Calculated properties

With r²SCAN with spin–orbit coupling, we obtain for Al1 Mo1 V2 (P4/mmm, tetragonal) a magnetic anisotropy constant of 0.20 MJ/m³ and a magnetic anisotropy energy of 0.036 meV per magnetic atom.
Calculations on a B_Hf center in polar orthorhombic hafnia (Pca21, orthorhombic) (in the growth environment that most promotes this defect) with r²SCAN with HSE06 band edges yield a formation energy with Fermi level in mid gap of 1.25 eV.
Calculations on the 197Au Mössbauer spectrum of CuAgAu2 (I4/mmm) with r2SCAN meta-GGA yield a quadrupole splitting (Au) of 0.70 mm/s, a field gradient Vzz (Au) of 6.61 ×10²¹ V/m² and a field gradient's asymmetry (Au) of 0.00.
With r²SCAN with HSE06 band edges, we obtain for an O_i center in barium metaniobate (Pbam, orthorhombic) (in the growth environment that most promotes this defect) a formation energy with Fermi level at valence band top (charge +2) of -0.04 eV.